Calculated properties

α-cristobalite SiO2(101) surface with 4.9 single silanols/nm², etch step (*O)3SiH + HF(g) + H2O(g) → (*O)3SiF + H2(g) + H2O(g) (HF replacing H, with H2O as the proton's relay), 1.63 nm² surface cell by r2SCAN+rVV10 => vacuum-aligned HOMO level of the starting slab -8.08 eV, vacuum-referenced lowest unoccupied eigenvalue of the slab prior to the step -1.38 eV, Δμz per cell (TS − initial surface, z pointing out of the surface) 0.13 e Å
silicon (100)-(2×1) with a single hydrogen on each dimer atom, after 5.1 H per nm² are replaced by bromine, 1.18 nm² surface cell by HSE06//r2SCAN+rVV10 (remark: r2SCAN+rVV10 missed its lab check on level shifts) => highest occupied state of the slab relative to the vacuum level -6.21 eV, lowest unoccupied state of the slab, referenced to the vacuum level -4.44 eV
β-Si3N4(0001) with surface group densities of 6.0 nm⁻² for OH and 6.0 nm⁻² for NH, etch step (*N)2(*NH)SiF + HF(g) → (*N)2SiF2···*NH2 (HF adding across the Si-N back bond (to *NH)), 1.50 nm² surface cell by r2SCAN+rVV10 (remark: one edge is a state of the slab's back; the surface is metastable, as it has a lower form) => vacuum-aligned HOMO level of the starting slab -6.56 eV, vacuum-referenced lowest unoccupied eigenvalue of the slab prior to the step -1.94 eV
bare (111) facet of bixbyite-structured In2O3, 1.78 nm² surface cell by r2SCAN+rVV10 => highest occupied state of the slab relative to the vacuum level -6.50 eV, lowest unoccupied state of the slab, referenced to the vacuum level -5.09 eV
clean α-Al2O3(0001), 1.37 nm² surface cell by r2SCAN+rVV10 => highest occupied state of the slab relative to the vacuum level -6.65 eV, lowest unoccupied state of the slab, referenced to the vacuum level -1.29 eV
H-terminated Ge(111) (one H per surface Ge atom), etch step (*Ge)3GeH + CF2(g) → (*Ge)2GeH-CF2-*Ge (CF2 inserting into the Ge-Ge back bond), 1.25 nm² surface cell by r2SCAN+rVV10 (remark: its k-points omit Γ, so the gap may be too wide) => vacuum-aligned HOMO level of the starting slab -4.69 eV, vacuum-referenced lowest unoccupied eigenvalue of the slab prior to the step -3.21 eV
amorphous HfO2 surface with an OH density of 6.7 nm⁻², full inhibitor layer of benzotriazole (bound by benzotriazole + OH* → C6H4N3* + H2O), A = 1.19 nm², θ = 4.2 molecules nm⁻² by r2SCAN+rVV10 (remark: one patch of a glass that a learned potential made) => slab HOMO energy vs. vacuum -5.12 eV, vacuum-referenced conduction band minimum (CBM) of the slab -2.24 eV
dimerized Si0.5Ge0.5(100)-(2×1) with all dimer atoms singly capped by hydrogen, etch step (*Si)SiF3 + HF(g) + H2O(g) → *SiH + H2O(g) + SiF4(g) (HF breaking the last Si-Si back bond, with H2O as the proton's relay; once the site has reacted with 2 HF), Si–F = 1.58/1.59/1.59 Å and Si–Si = 2.33 Å at the reacting Si before scission of its 2.33 Å bond, 1.22 nm² supercell by r2SCAN+rVV10 (remark: its k-points omit Γ, so the gap may be too wide; may include the relief of strain in an etched pit; one random arrangement of the alloy) => E_HOMO of the reacted slab (E_vac = 0, any gas product removed) -5.07 eV, lowest unoccupied energy level of the slab relative to vacuum after the reaction step and removal of any gaseous product -3.25 eV
OH-terminated amorphous InGaZnO4 (6.9 OH nm⁻²), reaction O-InMe(dmp)* + H2O → O-In(OH)(dmp)* + CH4 (co-reactant's ligand exchange; following O-H* + InMe2(dmp) → O-InMe(dmp)* + CH4; the grafted In is bonded to two O of the surface; dmp = 3-dimethylaminopropyl), 1.16 nm² supercell by r2SCAN+rVV10 (remark: one patch of a glass that a learned potential made) => post-reaction HOMO level of the slab relative to E_vac (any gaseous by-product removed) -5.58 eV, slab LUMO energy relative to vacuum after the reaction step (any gaseous product removed) -3.80 eV, Δμ⊥ per cell after the step vs. the surface before it (positive outward, any gas product removed) -0.22 e Å
H-covered AlN(0001)-2×2 with N adatoms, reaction H* + H* → H2(g) (recombinative desorption) at an adatom and the nearest rest atom (N-H and Al-H), 1.00 nm² supercell by r2SCAN+rVV10 (remark: its k-points omit Γ, so the gap may be too wide) => vacuum-referenced highest occupied level of the unreacted slab -6.34 eV, lowest unoccupied eigenvalue of the slab prior to the step (E_vac = 0) -1.99 eV, post-reaction HOMO level of the slab relative to E_vac (any gaseous by-product removed) -4.95 eV